Calculated properties

Crystal  Symmetry  Case  Functional  Remark  Surface energy [J/m²]
(101)-oriented La3Zn2 surface  #139  11.0 Å slab  HSE06  doubtful: it includes the strain energy of another functional's geometry  0.9